Simulation summary

We ran DFT-r2SCAN on bcc lithium (-2.25% biaxial strain in the (111) plane, other dimensions held) and found that its basal-plane ρλ is 9.329 10⁻¹⁶ Ω m², its ρλ along the c-axis is 9.449 10⁻¹⁶ Ω m², its energy relative to the unstrained structure is 2.047 meV/atom and its average of the two in-plane principal stresses (tension taken as positive) is -0.769 GPa.
When niggliite (PtSn) is calculated with DFT-PBEsol, the basal-plane ρλ is 8.476 10⁻¹⁶ Ω m² and the ρλ along the c-axis is 16.11 10⁻¹⁶ Ω m².